Calculated properties

According to LDA, a substitutional phosphorus impurity at the selenium site (PSe) (6-fold site) in Bi₈Se₃ (bismuth selenide) (space group C2/m, monoclinic) (1 of 9 replaced) (remark: doubtful: it includes the strain energy of another functional's geometry) has a substitution energy of 1.04 eV.
According to HSE06, a substitutional palladium impurity at the iridium site (PdIr) in intermetallic Ir₂Co₃ (space group I4/mmm, tetragonal) (1 of 10 replaced) (remark: doubtful: it includes the strain energy of another functional's geometry) has a substitution energy of -0.52 eV.
At the rVV10 level, a substitutional tin impurity at the antimony site (SnSb) in In₃SbTe₆ (space group P2₁/m, monoclinic) (1 of 4 replaced) shows a substitution energy of -0.43 eV.
According to MS-PBEl, Mn substituting for Ni in LaSc2Ni (space group P4/mmm) (1 in 8) (remark: doubtful: it includes the strain energy of another functional's geometry) has a substitution energy of 1.32 eV.